Computed values

According to r2SCAN, a missing Si atom next to a substitutional As impurity at the Si site ($\mathrm{v_{Si}}$–$\mathrm{As_{Si}}$) in low quartz (silicon dioxide) (charge -3, atom: Si with 5 O at 1.63 to 1.83 Å, 1.8 Å from the defect) has a ground-state Bader charge of Si of 3.25 e and a Δq$_{Bader}$(Si) relative to the pristine bulk of 0.02 e.

At the r2SCAN on r2SCAN+rVV10 geometries level, a surface Si atom (bonded to 3 Si, and to N of the adsorbate; 0.4 Å below the adsorbate-free surface's top heavy atom; one of 3 alike) beside reacted Sn(NMe2)4 (split into C6H18N3Sn (on Si) and C2H6N (on Si)) on clean (100) surface of silicon with p(2×2) ordering of buckled dimers (surface coverage 0.85 nm⁻²) (remark: other products may be lower) shows a Bader charge on Si in the ground state of 0.57 e, a Q$_{Bader}$ of Si (final state, incl. core-hole charge) of -0.45 e and a peak-to-peak variation of the initial-state silicon 2p3/2 shift among like atoms of 0.12 eV.

According to r2SCAN on r2SCAN+rVV10 geometries, a surface Si atom (bonded to 4 N; 2.8 Å below the surface's top heavy atom; one of 9 alike) of β-Si3N4(0001) with 6.0 OH and 6.0 NH per nm² (remark: the surface is metastable, as it has a lower form) has a Bader charge on Si in the ground state of 3.09 e and a Q$_{Bader}$ of Si (final state, incl. core-hole charge) of 3.07 e.